Computed values

Ti-substituted Pca2₁ HfO₂, 6.25% of cation sites, film orientation (111), -2% biaxial strain, Hf₃₀Ti₂O₆₄ simulation cell, one quasi-random structure by r²SCAN+rVV10 → mass per unit volume 10.492 g/cm3, effective frequency of the polar lattice vibrations 320 cm^-1
clean a-HfO₂, etch step *Hf + *OH + HBr(g) → *Hf-Br + H2O(g) (HBr turning OH into H2O; once the site has reacted with 1 HBr), periodic surface cell, 1.19 nm² in area by rev-vdW-DF2//r²SCAN+rVV10 (remark: not checked against measurements; a better way to the gas may need less; one patch of a glass that a learned potential made) → desorption energy of the volatile product 0.73 eV
H-passivated Si(111) with a single H on every outermost Si atom, reaction Si-H* + GaMe3 → Si-GaMe2* + CH4 (ligand exchange on a hydrogen-ended surface), simulation box cross-sectional area: 1.15 nm2 by r²SCAN+rVV10 → Δμz per cell at the TS relative to the surface before reaction (z along the outward normal) 0.20 e Å, net Hirshfeld charge on the reacting Si centre at the saddle point 0.01 e, net Hirshfeld charge on the reacting H centre at the saddle point -0.01 e, net Hirshfeld charge on the reacting Ga centre at the saddle point 0.35 e, net Hirshfeld charge on the reacting C centre at the saddle point -0.18 e, Δμ⊥ per cell after the step vs. the surface before it (positive outward, any gas product removed) 0.16 e Å
interstitially incorporated Ru in H-containing amorphous SiOCN (11% H), Fermi level at the middle of the band gap by r²SCAN+rVV10 on r²SCAN geometries (remark: not checked against measurements; the glass is a bond-switching model) → energetically favoured charge state 0.00 e